First-principles data

Crystal & Space group & System & Theory & Remark & Result \\
\hline
NaNd2Co2Si2 & I4/mmm & - & PBEsol & 4f moments left out; the magnetic order is undecided & net spin moment 0.00 μ_B/atom \\
Zr$_{6}$In$_{2}$C & Fm$\bar{3}$m & - & r2SCAN & - & V/N 20.7 Å³ per atom \\
Ag$_{24}$BeSi$_{7}$O$_{32}$ & R3 & - & r2SCAN & the magnetic order is undecided & net spin moment 0.14 μ_B/atom \\
(114) Mg$_{2}$SnSiAs$_{4}$ surface & I$\bar{4}$ & - & r²SCAN+rVV10 & - & surface formation energy 0.84 J/m^2 \\
ZnGaPS & Pmn2$_{1}$ & - & HSE06 & - & calculated bandgap 2.60 eV \\
(0001) Ti$_{2}$Ta$_{3}$Hg$_{2}$C$_{4}$ surface & P$\bar{3}$m1 & - & r2SCAN & - & work function 4.46 eV \\
Ag14Sb12O37 & P3 & - & r2SCAN & - & net spin moment 0.00 μ_B/atom \\
Sc4InSe6 & Cmcm & - & r2SCAN & - & shear modulus 31 GPa; modulus of elasticity 77 GPa \\
LaReO$_{4}$(CO$_{3}$) & P2$_{1}$ & - & r²SCAN+rVV10 & - & heat of formation -2.30 eV atom⁻¹ \\
NaAuIn3Pb & Cmcm & - & r2SCAN & - & net spin moment 0.00 μ_B/atom \\
Ta3W5Mo4 & C2/m & (221) surface & PBEsol & - & surface formation energy 3.31 J/m^2 \\
CsK3Sn2Cl8 & P1 & - & derived from HSE06, and from the study of self-trapping (r²SCAN+rVV10, with the carrier's self-interaction removed) & - & calculated energy gap minus the level depth of the self-trapped hole polaron 1.90 eV \\
LiB$_{28}$N$_{28}$ & P2/m & - & r²SCAN+rVV10 & - & heat of formation -1.36 eV atom⁻¹ \\
Zn2Ga2O5 & R3m & - & HSE06 & - & calculated direct gap E$_{g}$^dir 2.98 eV \\
Ti$_{2}$VC$_{3}$ & C2/m & - & r2SCAN & - & net spin moment 0.00 μ_B/atom \\
Y$_{3}$BO$_{6}$ & Cmc2$_{1}$ & O monovacancy (V$_{\mathrm{O}}$) & the study of a defect (r²SCAN, against HSE06's band edges) & - & E$_{f}$(V_O) at E$_{F}$ = E$_{VBM}$ + E$_{g}$/2 in the O-poor limit 0.47 eV \\
Nb2FeAl3 & R-3m & - & r2SCAN & - & √⟨v_F²⟩ 4.03 10⁵ m/s; Drude plasma frequency for E ∥ a 3.52 eV; plasma frequency along the b axis 3.52 eV; plasma frequency along the c axis 3.43 eV \\
Bi$_{2}$Sc$_{2}$Hf$_{2}$N$_{3}$ & P$\bar{3}$m1 & - & r2SCAN & - & bulk modulus K 65 GPa \\
HgHfO$_{3}$ & Pnma & - & PBEsol & - & V/N 12.7 Å³ per atom \\
ZnTiMoO6 & Pbcn & start: r²SCAN & G0W0 from r²SCAN & - & minimum direct G0W0 band gap (r2SCAN starting point) 4.08 eV; smallest vertical gap minus band gap by single-shot GW on r2SCAN orbitals 0.00 eV \\
scheelite-type SrMoO$_{4}$ & - & neutral O monovacancy (V$_{\mathrm{O}}$), O-rich growth conditions & r2SCAN & - & formation energy 5.39 eV \\
alpha-BiB$_{3}$O$_{6}$ & C2 & - & r²SCAN with spin-orbit coupling & - & r2SCAN spin splitting at the conduction band minimum 133 meV; linear spin-splitting coefficient at the conduction band minimum (r2SCAN) 0.63 eV Å; r2SCAN Rashba fraction of the CBM spin texture 15 %; fraction of the CBM spin texture along a single axis (r2SCAN) 56 %; overall single-axis fraction of the CBM spin texture (r2SCAN) 54 %; valley splitting at the valence band maximum (r2SCAN) 0.000 meV \\
tetragonal Cs3RbLi3Te3 & P4/nmm & - & r²SCAN+rVV10 & - & net spin moment 0.00 μ_B/atom \\
CaMnO$_{3}$ & Pnma & - & r2SCAN & - & shear modulus 114 GPa; modulus of elasticity 288 GPa \\